r²SCAN+U run on tetragonal CaF4Mn [P4/nbm, #125] (remark: elastically unstable) finished: elastic constant (C11) = 134 GPa, elastic constant (C12) = 35.2 GPa, elastic constant (C13) = 46.8 GPa, elastic constant (C33) = 162 GPa, elastic constant (C44) = -20.7 GPa, elastic constant (C66) = 22.6 GPa
r2SCAN run on tetragonal Ge4Pd3Sr2Zn [P-4m2, #115] finished: elastic constant (C11) = 136 GPa, elastic constant (C12) = 46.7 GPa, elastic constant (C13) = 73.1 GPa, elastic constant (C33) = 129 GPa, elastic constant (C44) = 38.0 GPa, elastic constant (C66) = 21.2 GPa
r2SCAN run on monoclinic BiLaO2S [P21/m, #11] finished: elastic constant (C44) = 40.4 GPa, elastic constant (C55) = 26.4 GPa, elastic constant (C66) = 16.6 GPa, elastic constant (C15) = -1.5 GPa, elastic constant (C25) = 2.5 GPa, elastic constant (C35) = -10.9 GPa
r2SCAN run on K2B4O5(OH)4·H2O [P-1] finished: elastic constant (C11) = 59.9 GPa, elastic constant (C12) = 22.9 GPa, elastic constant (C13) = 24.8 GPa, elastic constant (C22) = 56.0 GPa, elastic constant (C23) = 19.5 GPa, elastic constant (C33) = 56.3 GPa
r2SCAN run on hexagonal P12Ru19Sm5 [P-62m, #189] finished: elastic constant (C11) = 339 GPa, elastic constant (C12) = 186 GPa, elastic constant (C13) = 153 GPa, elastic constant (C33) = 317 GPa, elastic constant (C44) = 125 GPa
r²SCAN+rVV10 run on monoclinic InP3Rb6S14 [C2/c, #15] finished: elastic constant (C46) = -0.3 GPa
r2SCAN run on Y4Ge2N [I4/mmm] finished: elastic constant (C11) = 189 GPa, elastic constant (C12) = 29.3 GPa, elastic constant (C13) = 51.1 GPa, elastic constant (C33) = 158 GPa, elastic constant (C44) = 40.9 GPa, elastic constant (C66) = 56.0 GPa
r2SCAN run on orthorhombic AlMgNi [Pnma, #62] finished: elastic constant (C11) = 97.4 GPa, elastic constant (C12) = 90.5 GPa, elastic constant (C13) = 71.6 GPa, elastic constant (C22) = 119 GPa, elastic constant (C23) = 92.1 GPa, elastic constant (C33) = 151 GPa